Simulation summary

Formula & Space group & Case & Theory & Remark & Result \\
\hline
NO on NH-covered TiN(111) (θ = 1 ML NH, next-layer N sites) & - & coverage 1.08 per nm², intact & RPBE & not checked against measurements; an idealized termination; a bond of the surface opens & ΔE_ads (negative means binding) -0.10 eV \\
one Ru atom on suspended single-layer 1H-TaS2 with one O substituting for S on the upper side & - & - & RPBE on rev-vdW-DF2 geometries & the same calculation in r2SCAN+rVV10 missed its lab check & binding energy at the most stable site, relative to the free atom (positive = bound) 5.37 eV; transition-state energy for penetration relative to the free atom -1.80 eV; energy at the global minimum site vs. adatom on the pristine sheet -1.28 eV; energy change from an adatom on the pristine sheet to the transition state for crossing the sheet 2.30 eV \\
Co(acac)3 on an unpassivated Cu(111) surface & - & coverage 0.67 per nm², intact & r2SCAN+rVV10 & this method missed its lab check; partly dissociated, with a bond stretched by over 18% & ΔE_ads (negative means binding) -1.78 eV \\
amorphous ternary oxide containing indium and gallium in a mole ratio of 1 to 1 & - & O atom (neighbours In at 2.16 Å (which has 5 O), In at 2.17 Å (4 O), In at 2.31 Å (6 O), In at 2.48 Å (6 O); 2.54 Å from the defect) at an O vacancy (charge +1; the missing O was bonded to 3 In; nearest metals In at 2.0 Å, In at 2.0 Å, In at 2.4 Å, Ga at 3.2 Å and In at 3.5 Å) & r2SCAN & a learned potential made the glass; this form is never the stable one in HSE06 & spin-up minus spin-down s-electron count in the atomic PAW sphere 0.008 electrons; p-electron spin moment of the atom within its PAW sphere 0.048 electrons \\
rock-salt MgO with 4 Be for Mg in 16 formula units & - & one quasi-random cell, (111) film clamped to the lattice of VN, space group P1, pseudocubic axes a ≤ b ≤ c & PBEsol & not checked against measurements; for one orientation of the dopants & a 4.092 angstrom; b-axis length 4.109 angstrom; c lattice parameter 4.189 angstrom; V/f.u. 17.59 Å^3; max. cell-angle deviation from 90° 2.4 deg \\
reaction [Zn(CH2N5)(H2O)5]⁺ + CH2N5⁻ ⇌ [Zn(CH2N5)2(H2O)4] + H2O in water & - & ligand, in any protonation state: 5-aminotetrazolate & ωB97M-V/C-PCM//B3LYP-D4 with no outer waters & the same calculation in ωB97M-V/SMD missed its lab check & log₁₀ K_bind (25 °C) 6.2 \\
tmm ligand loss from Ru(tmm)(CO)3* to give Ru(CO)3* and tmm* on Ru(0001) & - & tmm: trimethylenemethane & rev-vdW-DF2 & this method puts whole depositions too far uphill & energy of reaction with all species adsorbed separately -1.14 eV \\
N2OSi2 & Cmc21, No. 36 & barium atom occupying a silicon lattice site (Ba_Si) & r2SCAN with HSE06 band edges & - & ZPL position for electron capture by a center of charge -1 3.58 eV; relaxation energy for electron capture in charge state -1 1.15 eV; avg. phonon energy (e⁻ capture at q = -1) 87 meV; classical energy barrier to non-radiative electron capture by the defect in charge state -1 1.27 eV; PL band width W(300 K) for electron capture by the -1 state 0.77 eV \\
orthorhombic Hf0.5Zr0.5O2(100) film on an amorphous SiO2 substrate & - & O atom (bonded to 2 Hf at 2.05 to 2.13 Å and 1 Zr at 2.13 Å; 2.7 Å from the defect's centre; 5.6 Å into the orthorhombic Hf0.5Zr0.5O2 from the interface) at an O vacancy (charge 0; 3.0 Å into the orthorhombic Hf0.5Zr0.5O2 from the interface) in a stack & HSE06 & one small model of the interface; the alloy is an ordered stand-in & net charge on O from ground-state IAO population analysis -0.78 e \\
gas-phase dissociative ionization e⁻ + Mo(CO)4(NMe3) → Mo(CO)3(NMe3) + CO⁺ + 2 e⁻ & - & - & B2GP-PLYP-D3(BJ)//ωB97X-D3(BJ) & not checked against measurements & thermochemical threshold Eth(0 K) 15.62 eV \\
adsorbed MoO(OH)Br2 + adsorbed H → adsorbed MoOBr2 + adsorbed H2O on Si-terminated Mo3Si(110) & - & - & r2SCAN+rVV10//rev-vdW-DF2 & the same calculation in rev-vdW-DF2 missed its lab check & ΔE‡ from the separately adsorbed reactants 1.66 eV \\
hydroxylated m-HfO2(001) (7.6 bridging OH nm⁻²) & - & etch step *Hf + *OH + HF(g) → *Hf-F + H2O(g) (HF turning OH into H2O), 1.06 nm² cell & rev-vdW-DF2//r2SCAN+rVV10 & not checked against measurements; the barrier may be largely the molecule's release from another site & activation barrier relative to the adsorbed state 0.30 eV; energy of the TS referenced to the separated reactants -0.38 eV; reverse barrier from the adsorbed products 0.38 eV \\